| crystal | method | remark | electrode work function (WF) after interface cleavage [eV] | unrelaxed W_sep [J m⁻²] |
|---|---|---|---|---|
| Ni3Sr/hafnium oxide gate stack | r2SCAN | a learned potential made the glass | 2.57 | 2.16 |